DFT results

Zr5O8 [R-3m] by BLYP → density of states N(E) averaged over approximately E_F ± 0.4 eV 0.226 states/eV per atom
Au2C3S3 [P-1] by SOGGA → calculated energy gap 0.00 eV